Q: What does r²SCAN+rVV10 give for a rhombohedral InF3(01-12)/ferroelectric orthorhombic ZrO2(210) junction?
A: The interface separation energy is 1.42 J/m2, the d_min (film–substrate) is 2.06 Å and the interface dipole (ID) is 0.18 eV.

Task: estimate the r²SCAN+rVV10 result for an AgMg(110) coating on Zr-terminated ZrB2(0001) (aluminium diboride structure).
Answer: work of interfacial separation per unit area 2.84 J/m2, interfacial work of adhesion (bounded above by 2γ of the metal) 2.18 J/m2, Young's contact angle 0 deg and interfacial separation 2.65 Å

Task: estimate the r²SCAN+rVV10 result for a L12 ScRh3(110)/α-Pt2Si(112) junction.
Answer: interface separation energy 4.39 J/m2, d_min (film–substrate) 2.33 Å and contact potential -0.84 eV

Q: What does r²SCAN+rVV10 give for a cubic HoTl(110)/cubic TiNiSn(110) junction (remark: this method failed a lab check: work of separation)?
A: The interface separation energy is 2.54 J/m2.

Task: estimate the r²SCAN+rVV10 result for a half-Heusler VFeSb(110)/cubic BAs(110) junction.
Answer: interface separation energy 2.16 J/m2, d_min (film–substrate) 2.10 Å and interface dipole (ID) -1.08 eV

Q: What does r²SCAN+rVV10 give for a c-BN(100)/tetragonal BaTiO3(100) junction?
A: The interface separation energy is 2.94 J/m2, the d_min (film–substrate) is 1.37 Å and the interface dipole (ID) is 0.22 eV.

Task: estimate the r²SCAN+rVV10 result for a rhombohedral Ti2O3(01-12)/ferroelectric orthorhombic HfO2(210) junction (remark: this method failed a lab check: work of separation).
Answer: interface separation energy 2.06 J/m2

Task: estimate the r²SCAN+rVV10 result for a Ca(001) coating on Mo2C(111) (ζ-Fe2N structure).
Answer: work of interfacial separation per unit area 2.23 J/m2, interfacial work of adhesion (bounded above by 2γ of the metal) 1.10 J/m2, Young's contact angle 0 deg and interfacial separation 1.55 Å